First-principles data

| Formula | Space group | Case | Functional | Remark | Result |
|---|---|---|---|---|---|
| rhombohedral Ag3 In1 Sc3 Se8 | R$\bar{3}$m, no. 166 | - | PBEsol | - | density of states within about 0.4 eV of the Fermi energy 0.412 states/eV per atom |
| monoclinic La3 Ru2 Sn7 | P2/m, no. 10 | Sn-site Sb (Sb$_{\mathrm{Sn}}$) (site 3 of 4), on 1 of 14 sublattice sites | rev-vdW-DF2 | - | density of states within about 0.4 eV of the Fermi energy 0.583 states/eV per atom |
| tetragonal Ce1 In5 Ir1 | P4/mmm, no. 123 | Ir-site Mn (Mn$_{\mathrm{Ir}}$), on 1 of 4 sublattice sites | TM | - | density of states within about 0.4 eV of the Fermi energy 0.857 states/eV per atom; spin polarisation in the vicinity of the Fermi level 34.16 %; largest local magnetic moment (spin contribution) 2.828 μB |
| tetragonal Mo1 Pd8 | I4/mmm, no. 139 | - | rev-vdW-DF2 | - | density of states within about 0.4 eV of the Fermi energy 0.975 states/eV per atom |
| trigonal C2 N4 Nb1 Ti5 | P3m1, no. 156 | neutral C vacancy (V$_{\mathrm{C}}$) (site 2 of 2), 48 atoms per supercell | r2SCAN | doubtful: the cells may differ in a second way, such as a distortion that only some of them made, so their differences needn't come from the stated change | density of states within about 0.4 eV of the Fermi energy 0.352 states/eV per atom |
| trigonal Ba3 O9 Sc2 Zr1 | P$\bar{3}$m1, no. 164 | neutral O interstitial (O$_{\mathrm{i}}$), 30 atoms per supercell | r2SCAN | - | density of states within about 0.4 eV of the Fermi energy 0.729 states/eV per atom |
| Ga3Al3N4P2 | P3m1 | S substituting for N (site 3 of 4), 1 in 12 | LDA | - | density of states within about 0.4 eV of the Fermi energy 0.131 states/eV per atom |
| tetragonal Ca2 Cu1 Ir1 N1 | P4/mmm, no. 123 | Ir-site Sb (Sb$_{\mathrm{Ir}}$), on 1 of 6 sublattice sites | HISS | - | density of states within about 0.4 eV of the Fermi energy 0.240 states/eV per atom |
| CoGa2 | Fm-3m | - | HSE06 | - | density of states within about 0.4 eV of the Fermi energy 0.437 states/eV per atom |
| monoclinic C7 Hf8 N1 Zr2 | Cc, no. 9 | far configuration | r2SCAN+SOC | - | density of states within about 0.4 eV of the Fermi energy 0.288 states/eV per atom |
| monoclinic Ag1 Cu2 Ni3 Sn2 | Pm, no. 6 | - | HSE06 | - | density of states within about 0.4 eV of the Fermi energy 0.324 states/eV per atom |
| cubic Hf1 Ru1 Sb1 | F$\bar{4}$3m, no. 216 | neutral Hf vacancy (V$_{\mathrm{Hf}}$), 24 atoms per supercell | PBEsol+SOC | - | density of states within about 0.4 eV of the Fermi energy 0.839 states/eV per atom |